Calculated properties

Calculations on a Mn-on-Ir substitution in cubic sodium lead iridium hydride (NaPbIrH6) [F-43m, No. 216] (1 in 4) with DFT (r2SCAN) yield a substitution energy E_sub of 2.65 eV.